crystal	system	theory	remark	result
TiO2 in its anatase form	-1% biaxially strained (100) film, Imma structure	HSE06 on r2SCAN+rVV10 geometries	not checked against measurements	theoretical E_gap 3.67 eV
wurtzite AlN with 25% Zn and 25% Hf on the cation sublattice	σ = 0, single SQS configuration, Al24Zn12Hf12N48	r2SCAN+rVV10	the same calculation in HSE06 missed its lab check	theoretical E_gap (counting any defect levels) 2.14 eV
Nb/N co-doped Hf0.5Zr0.5O2 (antipolar o-phase, Pbca, 6.25% Nb on cation sites, 3.12% N on anion sites)	σ = 0, single SQS configuration, Hf15Zr15Nb2O62N2	r2SCAN+rVV10	not checked against measurements	theoretical E_gap (counting any defect levels) 3.50 eV
sphalerite-type AlN with Zn and Zr occupying 16.7% and 16.7% of the cation sublattice, respectively	σ = 0, single SQS configuration, Al32Zn8Zr8N48	HSE06 on r2SCAN+rVV10 geometries	this method missed its lab check	theoretical E_gap (counting any defect levels) 2.98 eV
Zr-substituted Pca2₁ HfO2, 50% of cation sites	σ = 0, Hf16Zr16O64 SQS (one configuration), homogeneous P reversal through P4_2/nmc	HSE06 on r2SCAN+rVV10 geometries	-	theoretical E_gap (at the transition state) 6.01 eV
rutile TiO2 with 2 Ti replaced by Al and 1 oxygen vacancy in a supercell of 8 formula units	most stable configuration found, (101)-oriented film, +1% in-plane biaxial strain, P1 symmetry	DFT-LDA	not checked against measurements	theoretical E_gap 2.12 eV
polar orthorhombic (Pca21) HfO2 with V on 12.5% of the cation sites and compensating vacancies on 3.12% of the cation sites	stress-free, one quasi-random Hf27V4O64 cell, uniform polarization reversal with the polar and spacer layers swapping roles	HSE06 on r2SCAN+rVV10 geometries	-	theoretical E_gap (at the transition state) 2.90 eV
neodymium-doped wurtzite GaN (16.7% of cation sites)	zero stress, one Ga40Nd8N48 SQS supercell, coherent switching path through the planar layered-hexagonal structure	HSE06 on r2SCAN+rVV10 geometries	4f levels left out	theoretical E_gap (at the transition state) 2.26 eV